Compound & Space group & Theory & Result \\
\hline
Hf$_4$CN$_3$ & I4/mmm & PET-OMAD-S (machine-learned potential) & energy measured from that of the C2/m ordering with an unlike-pair fraction of 46% 0.762 meV/atom \\
GaAlAs$_2$ & F-43m & GFN1-xTB (tight binding) & mean atomic volume 23 Å^3/atom \\